optB86b-vdW on r²SCAN geometries gives Os_{C} in hafnium monocarbide in Fm-3m (remark: not checked against measurements) an Os impurity formation energy, referenced to bulk Os and diamond of 7.80 eV. RPBE predicts that Zr at the coincidence interface of Cu(111) with Ti(0001) (one solute atom per 0.66 nm², matched at 4:3 surface cells, rotated by 30°, Ti strained by -0.6% and -0.6%) (remark: the same calculation in r2SCAN missed its lab check; an idealized interface, with no sites tried inside the Ti; the conductor would break within itself first) has a solute-induced change in the work of separation per solute atom in the Rice-Wang model, solute on the Cu side after fracture (negative = embrittling) of 0.15 eV. r²SCAN on HSE06 geometries gives the F_{O}–Zr_{Hf} complex in baddeleyite-type hafnium dioxide (charge 0, spin 1/2, on the O site with 3 Hf at a mean 2.08 Å, about C1 symmetry, nucleus: O with 3 Hf at 2.12 to 2.25 Å and 1 Zr at 2.24 Å, 2.24 Å from the atom with the most spin) (remark: in a test radical the isotropic part was over 25% off the all-electron value) a ¹⁷O hyperfine coupling (Axx + Ayy + Azz)/3 of -3.61 MHz and a ¹⁷O anisotropic HFCC A_aniso (A∥ = A_iso + 2A_aniso) of -5.91 MHz. rev-vdW-DF2 predicts that Al(CH3CH(CH2)CH3)3Cl adsorbed on the Al/Ru-terminated RuAl(110) surface (remark: this method missed its lab check) has a formation energy relative to Al(s), CH4(g), HCl(g) and H2(g) of 4.63 eV. hybrid DFT (HSE06) predicts that the polar Pca2₁ phase of ZrO2 with 18.8 cat.% Ho and compensating vacancies on 4.69% of O sites (cell and ions relaxed to zero stress, single Zr26Ho6O61 SQS cell) (remark: not checked against measurements; the polar phase is strongly distorted; a more distorted form of the stress-free polar phase is lower) has a BH of 189 GPa and a polycrystalline shear modulus in the Hill approximation of 81 GPa. hybrid DFT (HSE06) gives the Li_{Ga}–F_{i} complex in α-gallium(III) nitride (total magnetization (μB): 1 for q = -2, 0 for q = -3) (remark: the pair isn't bound at some charges) a transition level ε(-2/-3) measured from the VBM of 2.37 eV and a transition level ε(-2/-3) measured down from the CBM of 0.84 eV. DFT-PBEsol gives w-ZnO:Be with Be at 8.33% of cation sites (biaxially strained (+1%) (0001) film, single Zn44Be4O48 SQS, coherent polarization reversal through the layered hexagonal phase) (remark: the same calculation in r2SCAN+rVV10 missed its lab check; real films switch at far lower fields) an intrinsic coercive field from the maximum slope of the switching path, forward of 25.8 MV/cm and an intrinsic Ec from the steepest slope of the path (backward) of 25.8 MV/cm. r²SCAN+rVV10 on rev-vdW-DF2 geometries gives an ordered monolayer of the phosphonic acid C11H26NO3P (R-PO(OH)2 → RPO3H* + ½ H2, R = 11-aminoundecyl) on bare TiN(100) (remark: not checked against measurements; a small difference, which magnifies errors) an energy change per molecule added on taking the packing density from 3.20 to 3.74 per nm² (negative if energy is released) of -5.0 eV and an energy change per molecule added on taking the packing density from 3.74 to 4.48 per nm² (negative if energy is released) of -4.7 eV. PBE0-D3(BJ)/SMD//B3LYP-D4 gives Si–Ge bond oxidation by aqueous H2O2/HCl in the SiH3-GeH3 cluster model of SiGe (3 additional explicit water molecules, 1 M preassociated etchant, single-step oxidation) (remark: this method missed its lab check; ωB97M-V's barriers for Ge and SiGe are far above those from measured etch rates) a Δ‡G at 25 °C (greatest increase from the reactants or any preceding local minimum) of 122.0 kJ mol⁻¹ and a log10(k_Eyring/s⁻¹) per bond at 25 °C with 1 mol/L pre-associated etchant of -8.6. B2GP-PLYP-D3(BJ)//ωB97X-D3(BJ) predicts that the gas-phase ion-pair formation e⁻ + MnCp(CO)(OH2) → MnCp(OH2)⁻ (as loosely held pieces) + CO⁺ + e⁻ (remark: not checked against measurements; a ground state's spin is unsure; spin-contaminated) has an Eth (thermochemical, 0 K) of 13.58 eV. transition-state theory on RPBE with PBEsol's prefactor gives an isolated Mo adatom on Ti(0001) under 3% biaxial tensile strain (remark: not checked against measurements; functionals disagree on its spin; only a scale, as the barrier is under 3 kT) a hop frequency per pathway in the easiest direction at 400 °C of 1.4e+11 s⁻¹. DFT (r2SCAN) gives the 19 O atoms (those within 4 Å of the defect) at an O vacancy with one H 4.1 Å away (charge +1; as H on metal; the missing O was bonded to 2 Ga and 1 Zn; the metals nearest to the vacant site are Zn at 2.0 Å, Ga at 2.5 Å, Ga at 3.3 Å, In at 3.6 Å and In at 3.7 Å) in low-density amorphous InGaZnO4 (4.75 g/cm³) (remark: not checked against measurements; a learned potential made the glass; includes a lasting rearrangement of the glass; without the cell's charged background, about 0.2 eV higher per unit of positive charge) an average defect-induced change in the initial-state O 1s binding energy of the same atoms of -0.10 eV. LC-ωPBE-D3(BJ)/SMD//B3LYP-D4 predicts that Si-O bond breaking by H2O, with assistance from H3PO4, in the water-solvated Si(OH)3-OSiH3 cluster model of SiO2 (3 additional explicit water molecules, 1 M etchant, associative mechanism) (remark: this method missed its lab check) has a Gibbs energy ΔG at 25 °C of the third intermediate (an adduct) referenced to infinitely separated reactants of 67.2 kJ mol⁻¹. harmonic transition-state theory on optB88-vdW//rev-vdW-DF2 predicts that the reaction N2O* → N2* + O* on Rh(111) precovered with 9.9 O per nm² (1.01 nm² cell) (remark: the same calculation in rev-vdW-DF2 missed its lab check on clean surfaces' barriers; the barrier may be far too high, as the path may not begin at the reactant's lowest pose; the layer rearranges into a higher form than its reference, and a lower one may exist; the search may have missed a lower arrangement of the layer) has a log10(k1/s⁻¹), forward step, T = 200 °C of 0.0, a log10(k1/s⁻¹), forward step, T = 300 °C of 1.9, a log10(k1/s⁻¹), forward step, T = 400 °C of 3.2 and a log₁₀ of the reaction probability per gas-surface collision at 300 °C, without blocking by the layer of -9.9. HISS predicts that the F_{O}–Va_{O} complex in sapphire (aluminium oxide) (total spin moment of 0 μB in the +3 charge state and 1 μB in the +2 charge state, with a metastable structure in the +2 charge state) (remark: the pair isn't bound at some charges; such barriers missed their lab check, and real ones can be far lower) has a Marcus barrier for electron capture in charge state +3 of 1.41 eV, a classical hole trapping barrier from configuration-coordinate potential energy curves, defect charge +2 before capture of 0.96 eV and a non-radiative hole-capture barrier by Marcus theory, starting from charge state +2 of 0.95 eV. LAK on r²SCAN geometries gives a Zn atom (bonded to 4 O; 2.61 Å from the defect) at an O vacancy (charge 0; the missing O was bonded to 2 In and 1 Zn; nearest metals In at 1.9 Å, Zn at 2.3 Å, Zn at 2.6 Å, In at 2.7 Å and Zn at 3.2 Å) in amorphous indium gallium zinc oxide with an atomic ratio of In:Ga:Zn = 2:1:2 (remark: such values missed their lab check; a learned potential made the glass; it may ionize in a larger cell; the sign means little, as η is near 1) a C_Q(⁶⁷Zn) of -18.7 MHz. DFT (r2SCAN) predicts that O interstitial near the amorphous HfO2/amorphous Al2O3 interface (1.9 Å into the amorphous Al2O3 from interface 1, bonded to 1 Al + 2 Hf at charge +2, bonded to 2 Al + 1 Hf at charge -2, Fermi level at the VBM of amorphous HfO2, against O2 molecules) (remark: one site in one model; not checked against measurements) has a formation energy of the 0 charge state of 0.27 eV. RPBE gives CH4 adsorbed on a bare IrO2(110) slab (molecular adsorbate, areal density 0.83 nm⁻²) (remark: the thin slab distorts) a shortest bond from adsorbate H to surface Ir of 1.94 Å. B3LYP-D4/C-PCM gives the second intermediate in the aqueous cleavage of the Ti-O bond of Ti(OH)3-OSi(OH)3 (a cluster model of a silicate of Ti) by H3PO4 (3 further explicit waters, etchant at 1 mol/L, a path on which the metal first binds the new group; at this point: with the bond whole and a new group other than water on the metal) a length of the Ti–O bond to the leaving group of 1.814 Å. r²SCAN+rVV10 gives polar orthorhombic (Pca21) Hf0.75Zr0.25O2 with Si on 3.12% of the cation sites (no applied stress, one quasirandom Hf23Zr8SiO64 supercell, single-domain homogeneous reversal by way of the T phase (P4_2/nmc)) (remark: the tetragonal structure is distorted) a VTS per cation of 33.44 Å^3 and a calculated band-gap energy (at the transition state) of 4.59 eV. DFT (r2SCAN) gives an interfacial In dangling bond backed by two P and one O, with Cl added, in HfO2 on In-terminated InP(001) (in the InP layer, 1.0 Å from its lower cation-terminated (001) boundary with HfO2 (interface 2)) (remark: one site in one model; a lower structure may be missing; the passivant also bonds to other atoms; the same calculation in HSE06 missed its lab check) a +2/0 trap level above the InP valence band edge of 0.15 eV. RPBE on r²SCAN geometries gives one impact of a neutral 25 eV Ar atom on α-quartz SiO2(0001), 9.7 geminal silanols/nm², after OH → F exchange of 9.7 per nm² (normal-incidence trajectory, lateral offset 1.19 Å from F (1.3 Å above top) and 1.39 Å from Si (at top), T = 0 K, evaluated when the force on the projectile is greatest) (remark: not checked against measurements; one trajectory, not a mean) a potential energy relative to the slab at rest and the projectile at infinity of 5.47 eV. B2GP-PLYP-D3(BJ)//ωB97X-D3(BJ) predicts that the gas-phase dissociative electron attachment e⁻ + PtMe3(NH2) → PtMe3 + NH2⁻ (remark: not checked against measurements) has an Eth (thermochemical, 0 K) of 1.99 eV. optB88-vdW on rev-vdW-DF2 geometries gives an ordered monolayer of the carboxylic acid C12H25NO2 (R-COOH → RCOO* + ½ H2, R = 11-aminoundecyl) on bare (0001)-oriented cobalt surface (packing density 3.81 molecules/nm², 1 per supercell) (remark: not checked against measurements; noisy by about 0.05 eV) a substrate work function before coating of 5.23 eV. a collision-limit estimate on r²SCAN-D4//PBE0-D3(BJ) with Lindemann falloff predicts that the gas-phase reaction NbCp(CO)4 → NbCp(CO)3 + CO (remark: not checked against measurements; a ground state's spin is unsure; the products need a change of spin) has a decadic logarithm of the maximum rate coefficient in s⁻¹ at 300 °C in 100 Pa of N2 of -0.1. r²SCAN+rVV10 on rev-vdW-DF2 geometries gives an ordered monolayer of the carboxylic acid C5H10O2 (R-COOH → RCOO* + ½ H2, R = butyl) on bare (10-10)-oriented ruthenium surface (packing density 3.49 molecules/nm², 2 per supercell) (remark: this kind of calculation missed its lab check; such changes were mostly too negative) a work function shift ΔΦ on coating of -1.26 eV. DFT (r2SCAN) predicts that a Ga atom (bonded to 4 O; 3.22 Å from the defect) at an O vacancy with one H 2.8 Å away (charge -1; as H on metal; the missing O was bonded to 1 Ga and 2 Zn; the metals nearest to the vacant site are Zn at 1.5 Å, Ga at 1.6 Å, Zn at 1.9 Å, Zn at 3.2 Å and Zn at 3.5 Å) in amorphous ternary oxide containing gallium and zinc in a mole ratio of 1 to 5 (remark: such values missed their lab check; a learned potential made the glass; metals trap two of the electrons, and in HSE06 such forms are almost never as stable as charge +1) has a ⁷¹Ga quadrupolar coupling constant C_Q of 15.0 MHz and a quadrupolar asymmetry parameter ηQ of 0.72. hybrid DFT (HSE06) gives the Si_{Al}–Va_{Al} complex in wurtzite aluminum nitride (total spin moment of 1 μB in the -1 charge state and 0 μB in the -2 charge state, with a metastable structure in the -1 charge state) a mass-weighted displacement ΔQ between charge states -1 and -2 of 1.33 amu^½ Å and a peak atomic displacement for the -1/-2 charge-state pair of 0.13 Å. r²SCAN+rVV10 gives polar orthorhombic (Pca21) ZrO2 with Mg on 3.12% of the cation sites and Nb on 6.25% of the cation sites (stress-free, one quasi-random Zr29Nb2MgO64 cell, uniform polarization reversal with oxygen crossing the cation planes, through Pbcm) a mean anion shift relative to the cation sublattice of 0.704 Å and an effective charge of an anion over its travel of -2.01 e. TASK on r²SCAN+rVV10 geometries predicts that hexagonal MoTe2 (2H, P63/mmc) with 6.25% F occupancy of the Te site (1.6×10²¹ F atoms/cm³) (bulk layered crystal, periodic neutral dopants, undoped r2SCAN+rVV10 lattice, site symmetry 3m, no SOC) (remark: not checked against measurements; another form is close in energy, and other methods may prefer it) has a ΔEV on doping (host-core aligned) of -0.102 eV, a remaining spectral weight at the top of the valence band of 83 %, a VBM weight on F of 0.4 % and a valence band edge spin splitting (minority minus majority) of 0.080 eV. binary-encounter-Bethe (BEB) theory on Hartree-Fock orbitals with an ωB97M-V threshold gives gaseous Mn(EtCp)(OH) (name: (ethylcyclopentadienyl)(hydroxo)manganese) (remark: not checked against measurements; its ionization threshold is unsure) an electron collisional ionisation rate coefficient in a Maxwellian plasma with kT_e = 2 eV of 7.5e-16 m³/s, an electron collisional ionisation rate coefficient in a Maxwellian plasma with kT_e = 3 eV of 4.8e-15 m³/s, an electron collisional ionisation rate coefficient in a Maxwellian plasma with kT_e = 5 eV of 2.8e-14 m³/s and an electron collisional ionisation rate coefficient in a Maxwellian plasma with kT_e = 10 eV of 1.4e-13 m³/s. LAK on r²SCAN geometries predicts that a Ga atom (bonded to 4 O; 3.17 Å from the defect) at interstitial H (charge -1; as a hydroxyl; nearest metals In at 2.7 Å, In at 2.9 Å, Ga at 3.1 Å, Ga at 3.2 Å and In at 3.2 Å) in amorphous indium gallium zinc oxide with an atomic ratio of In:Ga:Zn = 1:2:1 (remark: such values missed their lab check; a learned potential made the glass; metals trap two of the electrons, and in HSE06 such forms are almost never as stable as charge +1; includes a lasting rearrangement of the glass) has a ⁷¹Ga quadrupolar coupling constant C_Q of 9.3 MHz.